Relaxed structures from a DFT study of a neutral N atom on Si's site in clean Si(001)-2×1, strained by +1.5% in its plane

They can include metastable forms and reference structures, such as a clean host or a free molecule. Learned potentials proposed many of the starting structures, and made any amorphous part.

A slab (H32NSi223, net moment 1 μB), relaxed in r2SCAN+rVV10 with the first 64 atoms held:
256
Lattice="15.6054 0 0 0 15.6054 0 0 0 30" pbc="T T F"
H 1.144 1.951 6
H 2.758 1.951 6
H 5.045 1.951 6
H 6.659 1.951 6
H 8.946 1.951 6
H 10.56 1.951 6
H 12.848 1.951 6
H 14.462 1.951 6
H 1.144 5.852 6
H 2.758 5.852 6
H 5.045 5.852 6
H 6.659 5.852 6
H 8.946 5.852 6
H 10.56 5.852 6
H 12.848 5.852 6
H 14.462 5.852 6
H 1.144 9.753 6
H 2.758 9.753 6
H 5.045 9.753 6
H 6.659 9.753 6
H 8.946 9.753 6
H 10.56 9.753 6
H 12.848 9.753 6
H 14.462 9.753 6
H 1.144 13.655 6
H 2.758 13.655 6
H 5.045 13.655 6
H 6.659 13.655 6
H 8.946 13.655 6
H 10.56 13.655 6
H 12.848 13.655 6
H 14.462 13.655 6
Si 0 1.951 6.955
Si 3.901 1.951 6.955
Si 7.803 1.951 6.955
Si 11.704 1.951 6.955
Si 0 5.852 6.955
Si 3.901 5.852 6.955
Si 7.803 5.852 6.955
Si 11.704 5.852 6.955
Si 0 9.753 6.955
Si 3.901 9.753 6.955
Si 7.803 9.753 6.955
Si 11.704 9.753 6.955
Si 0 13.655 6.955
Si 3.901 13.655 6.955
Si 7.803 13.655 6.955
Si 11.704 13.655 6.955
Si 0 0 8.3
Si 3.901 0 8.3
Si 7.803 0 8.3
Si 11.704 0 8.3
Si 0 3.901 8.3
Si 3.901 3.901 8.3
Si 7.803 3.901 8.3
Si 11.704 3.901 8.3
Si 0 7.803 8.3
Si 3.901 7.803 8.3
Si 7.803 7.803 8.3
Si 11.704 7.803 8.3
Si 0 11.704 8.3
Si 3.901 11.704 8.3
Si 7.803 11.704 8.3
Si 11.704 11.704 8.3
Si 1.95 -0.001 9.638
Si 5.852 -0.001 9.647
Si 9.753 -0.001 9.638
Si 1.951 3.901 9.638
Si 5.852 3.9 9.646
Si 9.754 3.901 9.638
Si 13.655 3.9 9.646
Si 1.95 7.803 9.638
Si 5.852 7.804 9.646
Si 9.753 7.803 9.638
Si 13.655 7.804 9.646
Si 1.951 11.705 9.638
Si 5.852 11.705 9.647
Si 9.754 11.705 9.638
Si 13.655 11.708 9.649
Si 13.655 15.602 9.649
Si 1.95 1.949 10.976
Si 5.852 1.949 10.993
Si 9.754 1.949 10.976
Si 13.655 1.948 10.991
Si 1.95 5.852 10.976
Si 5.852 5.852 10.991
Si 9.754 5.852 10.976
Si 13.655 5.852 10.992
Si 1.95 9.755 10.976
Si 5.852 9.755 10.993
Si 9.754 9.755 10.976
Si 13.655 9.756 10.991
Si 1.951 13.655 10.98
Si 5.852 13.655 10.997
Si 9.753 13.655 10.98
Si 13.655 13.655 11.006
Si 0.008 1.948 12.326
Si 3.891 1.948 12.327
Si 7.813 1.949 12.327
Si 11.696 1.948 12.326
Si 0.009 5.851 12.327
Si 3.891 5.853 12.325
Si 7.813 5.851 12.326
Si 11.695 5.853 12.327
Si 0.008 9.756 12.326
Si 3.891 9.755 12.327
Si 7.813 9.756 12.327
Si 11.696 9.756 12.326
Si 0.017 13.654 12.34
Si 3.891 13.655 12.333
Si 7.813 13.654 12.333
Si 11.687 13.656 12.34
Si 0.022 0.004 13.68
Si 3.89 0.002 13.678
Si 7.821 0.001 13.676
Si 11.689 0.006 13.682
Si 0.008 3.897 13.667
Si 3.882 3.9 13.666
Si 7.814 3.9 13.668
Si 11.69 3.898 13.666
Si 0.014 7.806 13.666
Si 3.89 7.804 13.668
Si 7.822 7.804 13.666
Si 11.697 7.807 13.667
Si 0.015 11.698 13.682
Si 3.883 11.703 13.676
Si 7.814 11.702 13.678
Si 11.682 11.7 13.68
Si 5.858 0.001 14.987
Si 1.944 3.897 15.037
Si 5.846 3.899 14.976
Si 9.753 3.898 15.037
Si 13.65 3.898 14.983
Si 1.951 7.806 15.037
Si 5.858 7.805 14.976
Si 9.76 7.807 15.038
Si 13.66 7.807 14.983
Si 5.846 11.703 14.987
Si 13.649 11.708 14.987
Si 13.66 15.601 14.987
Si 1.96 0.008 15.06
Si 9.75 0.01 15.062
Si 1.954 11.694 15.061
Si 9.745 11.696 15.061
Si 13.654 1.945 16.312
Si 5.851 1.956 16.316
Si 5.852 5.852 16.298
Si 13.655 5.852 16.308
Si 5.853 9.748 16.317
Si 13.656 9.759 16.312
Si 5.852 13.655 16.314
Si 13.655 13.655 16.326
Si 1.959 1.967 16.421
Si 9.741 1.97 16.423
Si 1.935 5.852 16.378
Si 9.769 5.852 16.379
Si 1.963 9.734 16.423
Si 9.745 9.737 16.421
Si 1.941 13.653 16.405
Si 9.763 13.656 16.406
Si 11.751 1.944 17.702
Si 15.556 1.946 17.702
Si 3.969 1.966 17.726
Si 7.73 1.977 17.73
Si 3.931 5.853 17.66
Si 7.773 5.851 17.661
Si 11.753 5.852 17.695
Si 15.557 5.852 17.694
Si 3.974 9.727 17.73
Si 7.735 9.738 17.726
Si 11.754 9.758 17.702
Si 15.559 9.761 17.702
Si 3.94 13.653 17.689
Si 7.764 13.656 17.689
Si 11.755 13.657 17.72
Si 15.555 13.652 17.719
Si 7.723 0.002 19.029
Si 11.797 3.896 19.029
Si 15.551 3.899 19.033
Si 11.758 7.805 19.034
Si 15.512 7.808 19.029
Si 3.981 11.702 19.029
Si 7.777 11.708 19.036
Si 3.927 15.601 19.035
Si 11.744 0.006 19.066
Si 15.513 0.003 19.059
Si 3.998 3.958 19.053
Si 7.745 3.964 19.07
Si 3.959 7.739 19.07
Si 7.707 7.746 19.055
Si 11.797 11.701 19.059
Si 15.565 11.699 19.066
Si 1.974 3.88 20.212
Si 9.789 3.889 20.225
Si 1.915 7.815 20.225
Si 9.73 7.823 20.214
Si 9.716 0.003 20.263
Si 1.988 11.702 20.262
Si 9.789 11.716 20.263
Si 1.915 15.593 20.263
Si 5.822 0.028 20.466
Si 13.627 0.015 20.55
Si 13.677 3.905 20.516
Si 13.632 7.8 20.516
Si 5.882 11.676 20.467
Si 5.869 4.151 20.588
Si 5.835 7.553 20.588
Si 13.683 11.689 20.55
Si 1.964 1.948 21.55
Si 2.019 5.845 21.465
Si 9.686 5.858 21.467
Si 9.721 1.959 21.566
Si 1.981 9.745 21.566
Si 9.741 9.756 21.551
Si 1.959 13.646 21.581
Si 9.747 13.663 21.58
N 5.851 5.852 21.682
Si 5.844 2.025 21.84
Si 5.861 9.679 21.842
Si 13.647 1.986 21.947
Si 13.655 5.852 21.9
Si 13.663 9.719 21.947
Si 5.853 13.655 21.876
Si 13.654 13.655 21.927
Si 4.082 5.774 22.742
Si 7.624 5.93 22.745
Si 11.494 5.776 23.049
Si 0.21 5.931 23.048
Si 7.861 1.801 23.065
Si 0.167 1.878 23.124
Si 3.812 2.049 23.053
Si 11.521 2.093 23.129
Si 0.182 9.609 23.13
Si 7.893 9.656 23.053
Si 11.537 9.827 23.125
Si 3.842 9.902 23.064
Si 3.797 13.565 23.099
Si 11.568 13.574 23.124
Si 0.135 13.736 23.123
Si 7.91 13.747 23.098
Si 8.563 3.931 23.62
Si 3.139 7.773 23.619
Si 1.167 3.929 23.745
Si 10.538 7.777 23.747
Si 2.942 0.016 23.828
Si 10.667 0.022 23.83
Si 1.035 11.682 23.829
Si 8.762 11.689 23.828
Si 3.477 4.012 24.344
Si 8.228 7.694 24.345
Si 0.718 0.005 24.498
Si 10.772 3.978 24.451
Si 0.931 7.725 24.457
Si 3.271 11.71 24.517
Si 10.986 11.7 24.5
Si 8.431 15.6 24.52

A slab (H32NSi223, net moment 1 μB), relaxed in r2SCAN+rVV10 with the first 64 atoms held:
256
Lattice="15.6054 0 0 0 15.6054 0 0 0 30" pbc="T T F"
H 1.144 1.951 6
H 2.758 1.951 6
H 5.045 1.951 6
H 6.659 1.951 6
H 8.946 1.951 6
H 10.56 1.951 6
H 12.848 1.951 6
H 14.462 1.951 6
H 1.144 5.852 6
H 2.758 5.852 6
H 5.045 5.852 6
H 6.659 5.852 6
H 8.946 5.852 6
H 10.56 5.852 6
H 12.848 5.852 6
H 14.462 5.852 6
H 1.144 9.753 6
H 2.758 9.753 6
H 5.045 9.753 6
H 6.659 9.753 6
H 8.946 9.753 6
H 10.56 9.753 6
H 12.848 9.753 6
H 14.462 9.753 6
H 1.144 13.655 6
H 2.758 13.655 6
H 5.045 13.655 6
H 6.659 13.655 6
H 8.946 13.655 6
H 10.56 13.655 6
H 12.848 13.655 6
H 14.462 13.655 6
Si 0 1.951 6.955
Si 3.901 1.951 6.955
Si 7.803 1.951 6.955
Si 11.704 1.951 6.955
Si 0 5.852 6.955
Si 3.901 5.852 6.955
Si 7.803 5.852 6.955
Si 11.704 5.852 6.955
Si 0 9.753 6.955
Si 3.901 9.753 6.955
Si 7.803 9.753 6.955
Si 11.704 9.753 6.955
Si 0 13.655 6.955
Si 3.901 13.655 6.955
Si 7.803 13.655 6.955
Si 11.704 13.655 6.955
Si 0 0 8.3
Si 3.901 0 8.3
Si 7.803 0 8.3
Si 11.704 0 8.3
Si 0 3.901 8.3
Si 3.901 3.901 8.3
Si 7.803 3.901 8.3
Si 11.704 3.901 8.3
Si 0 7.803 8.3
Si 3.901 7.803 8.3
Si 7.803 7.803 8.3
Si 11.704 7.803 8.3
Si 0 11.704 8.3
Si 3.901 11.704 8.3
Si 7.803 11.704 8.3
Si 11.704 11.704 8.3
Si 5.853 -0.001 9.647
Si 9.753 -0.001 9.637
Si 1.951 3.9 9.639
Si 5.853 3.901 9.646
Si 9.753 3.901 9.638
Si 13.654 3.9 9.647
Si 1.951 7.803 9.639
Si 5.853 7.803 9.646
Si 9.754 7.803 9.638
Si 13.654 7.804 9.647
Si 1.951 11.706 9.639
Si 5.853 11.705 9.647
Si 9.753 11.705 9.637
Si 13.653 11.708 9.648
Si 1.952 15.604 9.639
Si 13.653 15.602 9.647
Si 1.952 1.948 10.978
Si 5.855 1.949 10.992
Si 9.753 1.95 10.976
Si 13.654 1.946 10.991
Si 1.951 5.852 10.977
Si 5.854 5.852 10.991
Si 9.753 5.852 10.976
Si 13.653 5.852 10.991
Si 1.952 9.756 10.978
Si 5.854 9.755 10.991
Si 9.753 9.754 10.976
Si 13.654 9.758 10.991
Si 1.953 13.655 10.984
Si 5.855 13.655 10.996
Si 9.75 13.655 10.978
Si 13.648 13.655 11.003
Si 0.008 1.945 12.325
Si 3.896 1.949 12.327
Si 7.814 1.948 12.329
Si 11.694 1.948 12.326
Si 0.007 5.852 12.325
Si 3.894 5.852 12.326
Si 7.813 5.852 12.327
Si 11.693 5.851 12.328
Si 0.007 9.759 12.325
Si 3.896 9.756 12.326
Si 7.813 9.755 12.329
Si 11.694 9.757 12.327
Si 0.008 13.656 12.332
Si 3.899 13.655 12.335
Si 7.814 13.655 12.334
Si 11.681 13.655 12.341
Si 0.012 -0.001 13.678
Si 3.895 0.003 13.678
Si 7.817 0.001 13.679
Si 11.675 0.006 13.682
Si 0.013 3.895 13.662
Si 3.895 3.9 13.668
Si 7.822 3.9 13.67
Si 11.694 3.897 13.668
Si 0.005 7.807 13.663
Si 3.888 7.805 13.666
Si 7.815 7.803 13.67
Si 11.687 7.806 13.666
Si 0.015 11.706 13.675
Si 3.9 11.702 13.678
Si 7.822 11.703 13.677
Si 11.68 11.699 13.683
Si 1.957 0.001 15.048
Si 5.859 0.003 14.998
Si 1.951 3.894 15.028
Si 5.86 3.9 14.984
Si 9.76 3.898 15.042
Si 13.658 3.896 14.981
Si 1.943 7.81 15.026
Si 5.85 7.803 14.982
Si 9.753 7.805 15.041
Si 13.647 7.805 14.981
Si 1.96 11.708 15.043
Si 5.867 11.7 14.998
Si 13.651 11.708 14.984
Si 13.643 15.602 14.984
Si 9.74 0.014 15.071
Si 9.744 11.689 15.07
Si 13.644 1.944 16.312
Si 5.864 1.958 16.33
Si 5.853 5.853 16.308
Si 13.654 5.85 16.306
Si 5.86 9.744 16.329
Si 13.638 9.757 16.31
Si 5.865 13.654 16.326
Si 13.658 13.656 16.32
Si 1.958 1.954 16.399
Si 9.733 1.976 16.437
Si 1.936 5.852 16.361
Si 9.768 5.852 16.384
Si 9.729 9.728 16.435
Si 1.949 9.754 16.389
Si 1.971 13.656 16.406
Si 9.762 13.654 16.409
Si 15.558 1.936 17.681
Si 3.958 1.952 17.704
Si 11.745 1.955 17.712
Si 3.919 5.851 17.655
Si 7.779 5.853 17.674
Si 11.753 5.85 17.697
Si 15.564 5.853 17.681
Si 11.739 9.749 17.712
Si 3.945 9.759 17.691
Si 15.552 9.769 17.676
Si 3.966 13.656 17.72
Si 7.773 13.654 17.709
Si 11.757 13.652 17.715
Si 15.575 13.658 17.692
Si 7.735 2.003 17.77
Si 7.732 9.698 17.768
Si 7.784 0.008 19.048
Si 3.934 3.922 19.016
Si 15.512 3.887 19.002
Si 3.954 7.791 18.998
Si 11.772 7.794 19.048
Si 15.54 7.82 19.003
Si 7.742 11.692 19.044
Si 15.54 11.711 19.031
Si 15.591 15.601 19.041
Si 4.007 0.01 19.058
Si 11.8 0.003 19.054
Si 11.736 3.909 19.053
Si 7.677 4.001 19.12
Si 7.715 7.703 19.126
Si 3.961 11.693 19.055
Si 11.759 11.699 19.061
Si 1.91 3.864 20.196
Si 1.948 7.837 20.195
Si 9.796 0.003 20.273
Si 9.723 3.929 20.284
Si 9.779 7.769 20.289
Si 1.933 11.706 20.253
Si 9.74 11.692 20.271
Si 1.998 15.588 20.27
Si 5.918 0.066 20.514
Si 13.645 3.908 20.495
Si 13.683 7.815 20.496
Si 5.866 11.633 20.506
Si 13.663 11.706 20.515
Si 13.711 15.602 20.507
Si 5.722 4.24 20.576
Si 5.749 7.486 20.55
Si 1.949 5.843 21.417
N 5.389 5.878 21.382
Si 2.026 1.953 21.56
Si 9.779 1.963 21.569
Si 9.847 5.845 21.641
Si 9.796 9.735 21.573
Si 1.992 9.754 21.551
Si 1.977 13.641 21.58
Si 9.774 13.65 21.582
Si 13.696 1.961 21.881
Si 5.915 2.107 21.884
Si 13.694 5.863 21.878
Si 5.908 9.593 21.867
Si 13.722 9.753 21.907
Si 5.884 13.644 21.885
Si 13.689 13.658 21.911
Si 3.997 5.937 22.558
Si 0.186 5.866 23.002
Si 3.876 1.813 23.064
Si 11.617 1.889 23.071
Si 0.185 1.998 23.078
Si 7.984 2.069 23.133
Si 3.857 9.671 23.052
Si 7.98 9.75 23.105
Si 11.642 9.673 23.096
Si 0.201 9.868 23.137
Si 0.158 13.541 23.13
Si 7.94 13.52 23.117
Si 3.822 13.724 23.097
Si 11.61 13.775 23.116
Si 11.683 5.985 23.166
Si 8.212 5.637 23.364
Si 3.32 3.967 23.68
Si 1.212 7.832 23.702
Si 2.953 11.682 23.831
Si 10.734 11.714 23.827
Si 1.085 15.571 23.811
Si 8.818 15.586 23.814
Si 10.786 3.936 23.912
Si 8.956 7.757 23.949
Si 1.04 3.973 24.061
Si 3.492 7.655 24.212
Si 11.041 0.04 24.483
Si 8.509 11.646 24.482
Si 3.303 15.59 24.487
Si 11.192 7.86 24.573
Si 0.729 11.704 24.557
Si 8.602 3.769 24.745

A slab (H32NSi223, net moment 1 μB), relaxed in r2SCAN+rVV10 with the first 64 atoms held:
256
Lattice="15.6054 0 0 0 15.6054 0 0 0 30" pbc="T T F"
H 1.144 1.951 6
H 2.758 1.951 6
H 5.045 1.951 6
H 6.659 1.951 6
H 8.946 1.951 6
H 10.56 1.951 6
H 12.848 1.951 6
H 14.462 1.951 6
H 1.144 5.852 6
H 2.758 5.852 6
H 5.045 5.852 6
H 6.659 5.852 6
H 8.946 5.852 6
H 10.56 5.852 6
H 12.848 5.852 6
H 14.462 5.852 6
H 1.144 9.753 6
H 2.758 9.753 6
H 5.045 9.753 6
H 6.659 9.753 6
H 8.946 9.753 6
H 10.56 9.753 6
H 12.848 9.753 6
H 14.462 9.753 6
H 1.144 13.655 6
H 2.758 13.655 6
H 5.045 13.655 6
H 6.659 13.655 6
H 8.946 13.655 6
H 10.56 13.655 6
H 12.848 13.655 6
H 14.462 13.655 6
Si 0 1.951 6.955
Si 3.901 1.951 6.955
Si 7.803 1.951 6.955
Si 11.704 1.951 6.955
Si 0 5.852 6.955
Si 3.901 5.852 6.955
Si 7.803 5.852 6.955
Si 11.704 5.852 6.955
Si 0 9.753 6.955
Si 3.901 9.753 6.955
Si 7.803 9.753 6.955
Si 11.704 9.753 6.955
Si 0 13.655 6.955
Si 3.901 13.655 6.955
Si 7.803 13.655 6.955
Si 11.704 13.655 6.955
Si 0 0 8.3
Si 3.901 0 8.3
Si 7.803 0 8.3
Si 11.704 0 8.3
Si 0 3.901 8.3
Si 3.901 3.901 8.3
Si 7.803 3.901 8.3
Si 11.704 3.901 8.3
Si 0 7.803 8.3
Si 3.901 7.803 8.3
Si 7.803 7.803 8.3
Si 11.704 7.803 8.3
Si 0 11.704 8.3
Si 3.901 11.704 8.3
Si 7.803 11.704 8.3
Si 11.704 11.704 8.3
Si 5.853 -0.001 9.645
Si 9.753 -0.002 9.638
Si 13.654 -0.001 9.645
Si 1.951 3.9 9.641
Si 5.853 3.9 9.645
Si 9.754 3.901 9.638
Si 13.654 3.901 9.645
Si 1.95 7.805 9.641
Si 5.852 7.803 9.645
Si 9.753 7.803 9.638
Si 13.654 7.804 9.645
Si 1.951 11.709 9.643
Si 5.853 11.705 9.645
Si 9.754 11.706 9.638
Si 13.654 11.705 9.645
Si 1.951 15.601 9.643
Si 1.951 1.946 10.981
Si 5.854 1.949 10.99
Si 9.753 1.949 10.976
Si 13.652 1.949 10.99
Si 1.951 5.852 10.98
Si 5.853 5.852 10.989
Si 9.753 5.852 10.976
Si 13.654 5.852 10.989
Si 1.951 9.758 10.981
Si 5.854 9.755 10.99
Si 9.754 9.755 10.976
Si 13.653 9.755 10.99
Si 1.951 13.655 10.996
Si 5.855 13.655 10.992
Si 9.753 13.655 10.981
Si 13.652 13.655 10.992
Si 0.004 1.946 12.327
Si 3.897 1.944 12.327
Si 7.812 1.948 12.327
Si 11.694 1.948 12.327
Si 0.004 5.851 12.327
Si 3.897 5.853 12.327
Si 7.811 5.851 12.325
Si 11.695 5.853 12.325
Si 0.004 9.76 12.327
Si 3.897 9.758 12.326
Si 7.813 9.756 12.327
Si 11.695 9.756 12.327
Si 3.906 13.654 12.34
Si 7.811 13.654 12.333
Si 11.695 13.656 12.333
Si 15.601 13.656 12.34
Si 3.907 0.001 13.684
Si 7.821 0 13.675
Si 11.692 0.002 13.677
Si 15.604 0.004 13.684
Si 0.004 3.896 13.666
Si 3.889 3.897 13.664
Si 7.812 3.899 13.667
Si 11.686 3.9 13.665
Si 0.012 7.807 13.664
Si 3.897 7.808 13.666
Si 7.821 7.803 13.665
Si 11.695 7.805 13.667
Si 3.903 11.7 13.683
Si 7.815 11.702 13.677
Si 11.686 11.704 13.675
Si 15.6 11.703 13.684
Si 5.875 0.003 15.011
Si 13.64 0.013 15.016
Si 1.947 3.896 15.025
Si 5.849 3.894 14.983
Si 9.749 3.9 15.036
Si 13.645 3.897 14.984
Si 1.955 7.808 15.025
Si 5.862 7.807 14.983
Si 9.758 7.804 15.035
Si 13.658 7.81 14.983
Si 1.949 11.709 15.029
Si 5.867 11.691 15.015
Si 9.75 11.706 15.049
Si 13.632 11.701 15.011
Si 1.952 15.6 15.029
Si 9.756 15.603 15.049
Si 5.873 1.963 16.345
Si 5.845 5.851 16.298
Si 13.662 5.853 16.298
Si 13.634 9.741 16.344
Si 5.872 13.65 16.34
Si 13.635 13.659 16.34
Si 1.947 1.943 16.374
Si 9.75 1.954 16.398
Si 13.624 1.973 16.354
Si 1.951 5.852 16.368
Si 9.753 5.852 16.384
Si 5.883 9.731 16.354
Si 1.954 9.761 16.374
Si 9.756 9.75 16.397
Si 1.951 13.655 16.387
Si 9.753 13.655 16.408
Si 3.932 1.938 17.682
Si 15.568 1.949 17.685
Si 7.794 1.966 17.738
Si 7.752 5.848 17.674
Si 3.934 5.85 17.673
Si 11.754 5.856 17.674
Si 15.572 5.854 17.673
Si 11.712 9.738 17.738
Si 3.939 9.755 17.684
Si 15.574 9.766 17.681
Si 7.782 13.645 17.735
Si 3.942 13.655 17.691
Si 11.725 13.664 17.735
Si 15.565 13.655 17.691
Si 11.697 1.98 17.752
Si 7.809 9.724 17.751
Si 15.521 -0.001 19.025
Si 3.963 3.892 19
Si 15.585 3.903 19.011
Si 3.922 7.802 19.012
Si 15.544 7.812 18.999
Si 3.986 11.705 19.025
Si 15.575 11.709 19.037
Si 3.932 15.601 19.037
Si 7.736 0.005 19.067
Si 11.703 0.021 19.084
Si 7.791 3.948 19.07
Si 11.738 3.967 19.086
Si 7.768 7.737 19.086
Si 11.715 7.756 19.07
Si 7.804 11.683 19.084
Si 11.77 11.699 19.067
Si 1.983 3.906 20.245
Si 1.918 7.799 20.245
Si 1.989 11.708 20.247
Si 1.913 15.602 20.247
Si 9.701 0.069 20.338
Si 9.806 11.634 20.338
Si 5.853 3.889 20.443
Si 9.757 4.19 20.388
Si 9.75 7.514 20.388
Si 13.653 7.815 20.443
Si 13.63 0.001 20.493
Si 13.698 3.894 20.453
Si 5.809 7.81 20.453
Si 5.877 11.702 20.493
Si 13.688 11.71 20.501
Si 5.819 15.599 20.502
N 9.753 5.852 21.339
Si 1.953 1.951 21.549
Si 9.764 2.123 21.622
Si 1.95 5.853 21.566
Si 9.743 9.58 21.622
Si 1.949 9.754 21.55
Si 1.951 13.655 21.567
Si 9.754 13.654 21.608
Si 5.916 5.846 21.77
Si 13.591 5.858 21.77
Si 5.841 1.96 21.866
Si 13.679 1.956 21.863
Si 5.828 9.749 21.863
Si 13.665 9.744 21.866
Si 5.852 13.647 21.892
Si 13.654 13.662 21.892
Si 11.289 5.796 22.638
Si 8.217 5.908 22.639
Si 7.879 1.843 23.134
Si 0.132 1.852 23.088
Si 3.776 2.055 23.086
Si 11.633 2.079 23.083
Si 3.843 5.753 23.081
Si 0.057 5.952 23.082
Si 0.125 9.649 23.087
Si 7.875 9.625 23.083
Si 3.77 9.852 23.089
Si 11.628 9.861 23.134
Si 3.781 13.546 23.104
Si 11.592 13.582 23.115
Si 7.915 13.727 23.115
Si 0.12 13.762 23.104
Si 8.858 3.871 23.623
Si 10.648 7.834 23.623
Si 10.733 0.045 23.794
Si 0.984 3.92 23.804
Si 2.917 7.785 23.805
Si 0.995 11.705 23.824
Si 8.774 11.659 23.794
Si 2.907 15.603 23.823
Si 11.074 4.091 24.267
Si 8.433 7.614 24.269
Si 0.681 0.008 24.509
Si 3.218 3.914 24.482
Si 0.682 7.79 24.484
Si 3.221 11.695 24.512
Si 11.001 11.706 24.484
Si 8.506 15.603 24.483
